DFT results

Crystal & Space group & Case & Method & Softest optical mode frequency at q = 0 (negative if unstable) [cm-1] \\
\hline
orthorhombic Cu2SiS3 & #36 & +2.25% (010) biaxial strain & PBEsol & 70.58 \\